[r2SCAN+rVV10//rev-vdW-DF2] reaction Ir(MeCp)(chd)* → Ir(chd)* + (MeCp)* on Ir(211) precovered with 7.7 NH per nm², 1.82 nm² cell, chd: 1,3-cyclohexadiene (remark: the same calculation in rev-vdW-DF2 missed its lab check on clean surfaces' barriers; the barrier may be far too high, as the path may not begin at the reactant's lowest pose): transition-state energy relative to the gas-phase reactant = -1.81 eV